Calculations on Pb2MgSnTe4 (R-3m) with PBEsol (remark: without LO-TO splitting) yield a highest zone-center phonon frequency of 197 cm⁻¹.
With SOGGA, we obtain for RuRhP (F-43m) (remark: without LO-TO splitting) a highest zone-center phonon frequency of 361 cm⁻¹.
Calculations on B19 MoIr ((001)-plane biaxial strain: +1%) with MACE-MPA-0 (machine-learned potential) (remark: without LO-TO splitting) yield a highest zone-center phonon frequency of 185 cm⁻¹.
With r2SCAN+D3(BJ)-ATM, we obtain for Ca2SiO4 (P2_1/m) (remark: without LO-TO splitting) a highest zone-center phonon frequency of 981 cm⁻¹.
Calculations on Mn3Pt2 (P4/mmm) (uniaxial [100] strain of -1%) with r2SCAN (remark: not the ground state; doubtful; without LO-TO splitting) yield a highest zone-center phonon frequency of 262 cm⁻¹.
Calculations on Hf3NbC4 (Cmmm) with MACE-MPA-0 (machine-learned potential) (remark: without LO-TO splitting) yield a highest zone-center phonon frequency of 708 cm⁻¹.
Calculations on LuMgTi4Co6 (I4/mmm) with r2SCAN (remark: doubtful; without LO-TO splitting) yield a highest zone-center phonon frequency of 327 cm⁻¹.
Calculations on V2NiSi2 (Immm) with r2SCAN (remark: without LO-TO splitting) yield a highest zone-center phonon frequency of 550 cm⁻¹.
With r2SCAN, we obtain for Al4AsSe3 (I4/mmm) (remark: without LO-TO splitting) a highest zone-center phonon frequency of 224 cm⁻¹.
Calculations on Sr2Au3Ge (R-3m) ((0001)-plane biaxial strain: +0.75%) with PBEsol (remark: without LO-TO splitting) yield a highest zone-center phonon frequency of 155 cm⁻¹.
Calculations on Ca2RuZn6 (P-3m1) with PBEsol (remark: without LO-TO splitting) yield a highest zone-center phonon frequency of 228 cm⁻¹.
Calculations on NaFeO6I (P312) with MACE-MPA-0+D3(BJ) (machine-learned potential) (remark: without LO-TO splitting) yield a highest zone-center phonon frequency of 651 cm⁻¹.
Calculations on Sr2PtSe (P4/mmm) with PET-MAD-S 1.6+D3(BJ) (machine-learned potential) (remark: without LO-TO splitting) yield a highest zone-center phonon frequency of 161 cm⁻¹.
Calculations on CaAg4Zn2 (I4/mmm) with HSE06 (remark: without LO-TO splitting) yield a highest zone-center phonon frequency of 184 cm⁻¹.
Calculations on PbCdSn2Se4 (P2/m) (+1.5% [100] uniaxial strain, lateral dimensions fixed) with PET-MAD-S 1.6 (machine-learned potential) (remark: without LO-TO splitting) yield a highest zone-center phonon frequency of 145 cm⁻¹.
Calculations on ScAgCd2 (Fm-3m) (+0.8% biaxial strain in the (111) plane) with HSE06 (remark: without LO-TO splitting) yield a highest zone-center phonon frequency of 207 cm⁻¹.
Calculations on L12 Pt3Cd ((001)-plane biaxial strain: -1.6%) with PET-MAD-S 1.6 (machine-learned potential) (remark: without LO-TO splitting) yield a highest zone-center phonon frequency of 194 cm⁻¹.
With GFN1-xTB (tight binding), we obtain for Pb5Se4Te (R-3m) (-2% biaxial strain in the (0001) plane) (remark: without LO-TO splitting) a highest zone-center phonon frequency of 195 cm⁻¹.
With PBEsol, we obtain for CaMnF6 (R-3) (remark: without LO-TO splitting) a highest zone-center phonon frequency of 627 cm⁻¹.
Calculations on ScZrN2 (P4/mmm) (uniaxial [110] strain of -1%) with PET-OMAD-S (machine-learned potential) (remark: without LO-TO splitting) yield a highest zone-center phonon frequency of 559 cm⁻¹.
Calculations on Pd3Cu2Ge (Cmmm) (uniaxial [010] strain of -1%) with PBEsol (remark: without LO-TO splitting) yield a highest zone-center phonon frequency of 228 cm⁻¹.
With PBEsol, we obtain for Ni2CuAl (P4/mmm) (remark: without LO-TO splitting) a highest zone-center phonon frequency of 331 cm⁻¹.
With PBEsol, we obtain for InAl2P2Sb (I-4m2) (remark: without LO-TO splitting) a highest zone-center phonon frequency of 394 cm⁻¹.
Calculations on HfNbW2C4 (Pmm2) with PBEsol (remark: without LO-TO splitting) yield a highest zone-center phonon frequency of 698 cm⁻¹.
Calculations on Zr4MoPd (P4/mmm) with MACE-MPA-0 (machine-learned potential) (remark: without LO-TO splitting) yield a highest zone-center phonon frequency of 179 cm⁻¹.
With GFN1-xTB (tight binding), we obtain for InAl4BP6 (P3m1) (remark: without LO-TO splitting) a highest zone-center phonon frequency of 657 cm⁻¹.
Calculations on Cd3Zn5S5Se3 (P3m1) with r2SCAN (remark: without LO-TO splitting) yield a highest zone-center phonon frequency of 335 cm⁻¹.
Calculations on ScZrRh2 (Fm-3m) with PET-OMAD-S (machine-learned potential) (remark: without LO-TO splitting) yield a highest zone-center phonon frequency of 241 cm⁻¹.
With r2SCAN, we obtain for Ge2BiGaTe5 (Cm) (remark: without LO-TO splitting) a highest zone-center phonon frequency of 203 cm⁻¹.
Calculations on Gd3Na2InS6 (C2/m) with r2SCAN (remark: without LO-TO splitting) yield a highest zone-center phonon frequency of 262 cm⁻¹.
Calculations on PtPdSe4 (C2/m) ((100)-plane biaxial strain: -1.5%) with rVV10 (remark: without LO-TO splitting) yield a highest zone-center phonon frequency of 217 cm⁻¹.
Calculations on Sc2S3 (Immm) with PBEsol (remark: without LO-TO splitting) yield a highest zone-center phonon frequency of 326 cm⁻¹.